DFT results

W$_2$Mo$_3$Ni (No. 8) / HISS / calculated band gap 0.00 eV
MgAg2GeSe4 (C2) / sX-LDA / calculated band gap 1.42 eV
Mg$_2$Cd$_2$S$_3$Se (No. 35) / HSE06 hybrid DFT / calculated band gap 2.87 eV
Sr$_3$SnSe (No. 221) / HSE06 hybrid DFT / calculated band gap 0.34 eV
ZnWO4 (P2/c) / DSH / calculated band gap 5.24 eV
Rb$_2$KAu$_3$Bi$_2$ (No. 166) / r2SCAN50 / calculated band gap 3.25 eV
CH7F5N6O2S (P-1), at 1 GPa / HSE06+D3(BJ) / calculated band gap 4.97 eV
La$_2$Au$_6$Al (No. 164) / HSE06 hybrid DFT / calculated band gap 0.00 eV
VSeS (No. 6), ferromagnetic (001) planes stacked antiferromagnetically / HSE06+D3(BJ) / calculated band gap 0.00 eV
La$_8$As$_2$Te$_4$SeS (No. 12) / r2SCAN meta-GGA / calculated band gap 0.00 eV
Cu$_2$CdIn$_2$Se$_5$ (No. 8), (001) plane strained biaxially by +1.6% / HSE06 hybrid DFT / calculated band gap 0.63 eV
ordered Hf$_{0.5}$Ti$_{2.5}$C$_2$ (No. 156), external pressure of 4 GPa / HSE06 hybrid DFT / calculated band gap 0.00 eV